Computed values

Formula; System; Theory; Remark; Result
heavily nitrogen-doped 3C-SiC (F-43m, doping concentration 3.0×10²¹ cm⁻³, 6.25% Si-site substitution); periodic array of neutral dopants, at the undoped r2SCAN lattice, site symmetry 3m, no spin-orbit coupling; HSE06 on r²SCAN geometries; "not checked against measurements; the valence band edge is ill-defined"; "calculated mean energy of the minority-spin impurity band in the gap (above the valence band edge) 0.34 eV; calculated bottom of the minority-spin impurity band in the gap (above the valence band edge) 0.05 eV; calculated top of the minority-spin impurity band in the gap (above the valence band edge) 0.82 eV; filling of the minority-spin impurity band in the gap 100 %; share on N of the minority-spin impurity band in the gap 27 %; share on N's neighbors of the minority-spin impurity band in the gap 27 %"
the gas-phase reaction Ru(CO)4(PH3) → Ru(CO)4 + PH3; -; ωB97M(2)//PBE0-D3(BJ); this method missed its lab check; bond dissociation enthalpy at 298 K 131.4 kJ/mol